SiO2 on Si(001) under 1.5% biaxial compression, Si atom (bonded to 1 O at 1.65 Å and 3 Si at 2.35 to 2.54 Å; 1.4 Å from the defect's centre; 0.9 Å into the Si from the interface) at an O vacancy (charge 0; 0.4 Å into the Si from the interface) in a stack by r²SCAN ΔSCF on HSE06 geometries (remark: atoms' shifts narrowly missed their lab check; one small model of the interface; the frozen core made Si's shifts 12% too large in test molecules) => Si 2p XPS chemical shift from the mean binding energy inside the defect-free silicon 1.16 eV